monoclinic YSc4InN6 in Cm, biaxially strained by -1% in the (100) plane by PET-OMAD-S (machine-learned potential) -> strain energy 2.979 meV per atom, average of the two in-plane principal stresses (tension taken as positive) -4.073 GPa
Nd2V2O7 in Fd-3m, -3% biaxial strain in the (001) plane by PET-OMat-S (machine-learned potential) -> strain energy 22.67 meV per atom, average of the two in-plane principal stresses (tension taken as positive) -9.950 GPa
trigonal Sc2InN3 in P-3m1, biaxially strained by +3% in the (0001) plane by PBE -> strain energy 26.63 meV per atom, average of the two in-plane principal stresses (tension taken as positive) 11.70 GPa
tetragonal LaSiGeTaO8 in I-4m2, biaxially strained by +0.75% in the (100) plane by PET-OMAD-S (machine-learned potential) -> strain energy 1.811 meV per atom, average of the two in-plane principal stresses (tension taken as positive) 3.044 GPa
rhombohedral RuCoNi2Si8 in R3m, sheared by +0.75% between the [1-100] and [0001] axes by SevenNet-0 (machine-learned potential) -> strain energy 0.039 meV per atom, shearing stress (τ) 0.126 GPa
tetragonal SnSi4Ge5 in I-4, uniaxial strain ∥ [001]: -1.6% by PBEsol -> strain energy 1.769 meV per atom, uniaxial tensile stress (negative in compression) -1.515 GPa
rhombohedral Tl4AsF in R-3m, uniaxial strain ∥ [11-20]: +2% by SevenNet-0 (machine-learned potential) -> strain energy -0.792 meV per atom, uniaxial tensile stress (negative in compression) -0.236 GPa
trigonal Ga5AlN6 in P3m1, biaxially strained by -0.5% in the (0001) plane by PET-OMat-S+D3(BJ) (machine-learned potential) -> strain energy 0.741 meV per atom, average of the two in-plane principal stresses (tension taken as positive) -2.131 GPa
trigonal CdZn5S6 in P3m1, biaxially strained by -1.5% in the (0001) plane by MACE-MPA-0 (machine-learned potential) -> strain energy 3.998 meV per atom, average of the two in-plane principal stresses (tension taken as positive) -2.064 GPa
beta-Ga2O3 in C2/m, +0.75% biaxial strain in the (010) plane by MACE-MPA-0 (machine-learned potential) -> strain energy 1.154 meV per atom, average of the two in-plane principal stresses (tension taken as positive) 2.232 GPa
tetragonal Lu2ScInN4 in I-4m2, biaxially strained by -0.75% in the (110) plane by PBEsol -> strain energy 2.049 meV per atom, average of the two in-plane principal stresses (tension taken as positive) -3.157 GPa
tetragonal Ba2HfRuO6 in P4/mmm, biaxially strained by -1.6% in the (001) plane by PBEsol (remark: not the ground state; doubtful) -> strain energy 9.400 meV per atom, average of the two in-plane principal stresses (tension taken as positive) -6.614 GPa
gallium arsenide, sheared by +4.5% between the [110] and [001] axes by PBEsol -> strain energy 7.932 meV per atom, shearing stress (τ) 2.463 GPa
rhombohedral SnGeSi12 in R3m, biaxially strained by -0.75% in the (0001) plane by PET-MAD-S 1.6 (machine-learned potential) -> strain energy 1.318 meV per atom, average of the two in-plane principal stresses (tension taken as positive) -1.372 GPa
cubic iron in Im-3m, biaxially strained by +1.6% in the (001) plane by EAM (force field) -> strain energy 3.965 meV per atom, average of the two in-plane principal stresses (tension taken as positive) 3.398 GPa
trigonal CdZn2S3 in P3m1, uniaxial strain ∥ [11-20]: +3% by PBE -> strain energy 3.776 meV per atom, uniaxial tensile stress (negative in compression) 1.953 GPa
tetragonal barium calcium tungstate in I4/m, -4.5% (110) biaxial strain, out-of-plane dimension fixed by r2SCAN -> strain energy 70.50 meV per atom, average of the two in-plane principal stresses (tension taken as positive) -18.62 GPa
α-cesium tin iodide, ε = +1.6% along [001], all other strain components zero by PBE -> strain energy 1.347 meV per atom, uniaxial tensile stress (negative in compression) 0.518 GPa
rhombohedral NaLiTa2O6 in R3, -3% (10-10) biaxial strain, out-of-plane dimension fixed by SevenNet-l3i5 (machine-learned potential) -> strain energy 19.05 meV per atom, average of the two in-plane principal stresses (tension taken as positive) -9.334 GPa
wurtzite GaN in P63mc, +1.2% biaxial strain in the (11-20) plane by WC (remark: doubtful: it includes the strain energy of another functional's geometry) -> strain energy 11.12 meV per atom
monoclinic PtNiO4 in C2/m, biaxially strained by -3% in the (100) plane by rev-vdW-DF2 -> strain energy 25.14 meV per atom, average of the two in-plane principal stresses (tension taken as positive) -12.64 GPa
trigonal Cd4TeSSe2 in P3m1, +3% (0001) biaxial strain, out-of-plane dimension fixed by PBEsol -> strain energy 16.25 meV per atom, average of the two in-plane principal stresses (tension taken as positive) 3.002 GPa
tetragonal platinum(II) sulfide in P42/mmc, biaxially strained by -0.75% in the (001) plane by PET-MAD-S 1.6 (machine-learned potential) -> strain energy 0.875 meV per atom, average of the two in-plane principal stresses (tension taken as positive) -1.000 GPa
rhombohedral Ga3AlSb4 in R3m, sheared by +3.38% between the [0001] and [1-100] axes by LDA -> strain energy 2.916 meV per atom, shearing stress (τ) 0.992 GPa
tetragonal WMoO6 in P4mm, uniaxial strain ∥ [100]: +1.6% by HSEsol (remark: doubtful: it includes the strain energy of another functional's geometry) -> strain energy 6.806 meV per atom
monoclinic Pt2PdNiSi4 in Pm, biaxially strained by -1.5% in the (010) plane by PET-OMat-S (machine-learned potential) -> strain energy 3.498 meV per atom, average of the two in-plane principal stresses (tension taken as positive) -2.603 GPa
enargite Cu3AsS4, biaxially strained by +1% in the (001) plane by PBE -> strain energy 1.552 meV per atom, average of the two in-plane principal stresses (tension taken as positive) 1.423 GPa
trigonal CoAg3Cu2Sn6 in P-3m1, ε = +3% along [11-20], all other strain components zero by PET-OMat-S (machine-learned potential) -> strain energy 4.632 meV per atom, uniaxial tensile stress (negative in compression) 2.284 GPa
monoclinic ZrPtSe4 in P2/m, uniaxial strain ∥ [100]: +1.5% by LDA -> strain energy 0.521 meV per atom, uniaxial tensile stress (negative in compression) 0.529 GPa
trigonal Bi5SbTe6 in P3m1, biaxially strained by -0.75% in the (0001) plane by PBE+D3(BJ) -> strain energy 0.838 meV per atom, average of the two in-plane principal stresses (tension taken as positive) -0.519 GPa
MoReS2Se2, sheet, +0.5% biaxial strain in its plane by PET-OMat-S (machine-learned potential) -> strain energy 0.515 meV per atom, avg. in-plane σ2D (tension > 0) 0.538 N/m
monoclinic Au6In4SnBi in C2/m, biaxially strained by -1.2% in the (010) plane by PBE (remark: doubtful) -> strain energy 1.724 meV per atom